First-principles data

a free-standing (001) film of 6 cation layers cut from polar orthorhombic (Pca21) ZrO2, polar axis c, 1×2 cell, with 2 × (OH⁻ added on the positive face and H⁺ added on the negative face), doped with 1 Zn for Zr and 1 O vacancy per 53 Å² cell, dopants in the outermost cation layer at the polarization's negative face by one-shot HSE06 on r²SCAN+rVV10 orbitals and geometries (remark: not checked against measurements) → E_sol relative to wurtzite ZnO (taken up) and monoclinic ZrO₂ (given off) -0.129 eV per Zn
TiF₃–OTi(OH)₃ + H₃O⁺(aq) (Ti–O acid hydrolysis, TiO₂ cluster model), with 3 extra water molecules treated explicitly, 1 mol L⁻¹ etchant, via hydrolysis by PBE0-D3(BJ)/SMD//B3LYP-D4 (remark: this method missed its lab check; includes the metal's uptake of water; the metal may hold too few waters; forms with a further bridge, which can be much lower, were left out) → free energy of the pre-reaction complex with respect to the isolated reactants at 25 °C -23.8 kJ/mol, ΔG_TS relative to the free reactants for Ti–O bond scission at 25 °C 28.1 kJ/mol, ΔG of the product complex vs. separated reactants (25 °C) 11.9 kJ/mol
6-atom antimony nucleus on the clean GaAs(110) surface, lowest-energy 3D or upright configuration by r²SCAN+rVV10 → d_min(Sb-Sb) in the cluster 2.85 Å, shortest adsorbate–Ga(surface) distance 2.61 Å, overall charge state of the cluster from Bader charge analysis 0.24 e, sum of the Hirshfeld spin moments of the cluster atoms 0.0 Bohr magnetons, E_adh, frozen free-cluster reference (positive = bound) 6.67 eV
amorphous InGaO_x (In/Ga = 1/2), In atom (with a share of the trapped electrons; neighbours O at 2.11, 2.22, 2.31 and 2.45 Å; nearest metal Ga at 2.69 Å; 3.39 Å from the defect) at interstitial H (charge -1; as a hydroxyl; nearest metals Ga at 2.4 Å, Ga at 2.5 Å, Ga at 2.7 Å, Ga at 2.8 Å and In at 3.2 Å) by r²SCAN (remark: a learned potential made the glass; it may ionize in a larger cell; metals trap two of the electrons, and in HSE06 such forms are almost never as stable as charge +1) → change in s-orbital occupation in the atomic sphere relative to the same atom in the defect-free structure 0.21
pristine In₀.₅Ga₀.₅As(110), etch step *AsH + HCl(g) → Cl (on 1 In) + *AsH-H (HCl splitting its H-Cl bond; once the site has reacted with 1 HCl), lateral cell size: 1.46 nm² by r²SCAN+rVV10 (remark: the alloy is an ordered stand-in) → As-H distance at the transition state (a bond that the reaction forms) 1.62 Å, chlorine–hydrogen separation in the transition state for the bond that breaks 1.75 Å
V_O near the Al₂O₃/In₀.₅Ga₀.₅As(001) interface (As-terminated In₀.₅Ga₀.₅As), 3.6 Å into the amorphous Al2O3 from interface 2, the lower As-terminated (001) face of In0.5Ga0.5As against Al2O3, at a site bonded to 3 Al by HSE (remark: one site in one model; a metastable level; includes a wider rearrangement of the stack; not converged with the cell's size; this method missed its lab check) → thermodynamic charge transition level ε(+1/0) referenced to the In₀.₅Ga₀.₅As valence band maximum 0.22 eV, E_c − E(+1/0), In₀.₅Ga₀.₅As 0.30 eV, Fermi level above the amorphous Al₂O₃ VBM at which charge states +1 and 0 have equal formation energy 3.94 eV, trap depth below the conduction band of amorphous Al₂O₃, +1/0 transition 1.50 eV
dissociation of adsorbed AlI₃ into adsorbed AlI₂ and I on the Cl-covered, Al-terminated Al₃Ta(110) surface (8.6 Cl nm⁻²), periodic surface cell of 1.4 square nanometres by rev-vdW-DF2 (remark: the layer has a lower arrangement that the search missed; the surface itself rearranges; counts from the reactant's rearranged layer; may include a further rebuilding of the surface) → r(Al···I) of the scissile bond in the transition structure 3.77 Å, magnitude of the imaginary frequency at the transition state in the rigid-slab approximation 22 cm-1, net atomic Bader charges summed over the adsorbate in the transition state 0.48 e, zero-point vibrational energy correction to the forward reaction barrier -0.01 eV
Zn2SnO4 (P4122) with Zr on 6.25% of the Zn sites (1.5×10²¹ cm⁻³), periodic array of neutral dopants, site beside 6 O, at the undoped r2SCAN lattice, site symmetry 2, no spin-orbit coupling by HSE06 on r²SCAN geometries (remark: this method missed its lab check; another form is close in energy, and other methods may prefer it) → calculated bandgap shift of the undoped host with the same number of added electrons and a uniform compensating background -0.282 eV, absorption-edge blueshift for the pristine host with as many added electrons and a uniform compensating background 1.789 eV, m*_opt (undoped host + jellium, same electron concentration) 0.537 m_e, unscreened plasma energy E_p of the undoped host with an equal conduction-electron density on a uniform positive background 2.82 eV
gaseous ZnH(SiH3), name: hydrido(silyl)zinc by binary-encounter-Bethe (BEB) theory on G0W0 levels//ωB97X-D3(BJ) (remark: not checked against measurements) → electron collisional ionisation rate coefficient in a Maxwellian plasma with kT_e = 2 eV 3e-16 m³/s, electron collisional ionisation rate coefficient in a Maxwellian plasma with kT_e = 3 eV 2.3e-15 m³/s, electron collisional ionisation rate coefficient in a Maxwellian plasma with kT_e = 5 eV 1.4e-14 m³/s, electron collisional ionisation rate coefficient in a Maxwellian plasma with kT_e = 10 eV 6.6e-14 m³/s
cubic indium sesquioxide, Cd dopant on an In site, 6-fold O-coordinated In site, mean distance 2.19 Å, total magnetic moment 2 μB for q = +1 and 1 μB for q = 0 by HSE (remark: the same atoms are lower as another defect; such energies were too low in their lab check) → vertical emission energy for radiative capture of an electron by the defect in charge state +1 1.45 eV
Co(PF₃)₃* fragmentation step giving Co(PF₃)₂* + PF₃* on an Co(0001) slab by RPBE//rev-vdW-DF2 (remark: this method puts whole depositions too far uphill; a bond is so stretched that an adsorbate may be little more than its pieces; a ligand is bound by another atom than usual) → ΔE_rxn (species adsorbed separately) -0.28 eV
lone Ta adatom on stepped Os(0001) at the B step (triangular microfacet) by r²SCAN+rVV10 (remark: this method missed its lab check on metal adatoms) → adsorption energy at the step foot, relative to the free atom (negative = bound) -8.836 eV